V_O near the orthorhombic Hf0.5Zr0.5O2(100)/amorphous SiO2 interface, 0.3 Å into the orthorhombic Hf0.5Zr0.5O2 from interface 2, at a site bonded to 1 Hf + 1 Si + 1 Zr by HISS (remark: one site in one model; the same calculation in HSE06 missed its lab check) => thermodynamic transition level (0/-1) with respect to the valence band maximum of orthorhombic Hf0.5Zr0.5O2 5.80 eV, thermodynamic transition level (-1/-2) with respect to the valence band maximum of orthorhombic Hf0.5Zr0.5O2 6.24 eV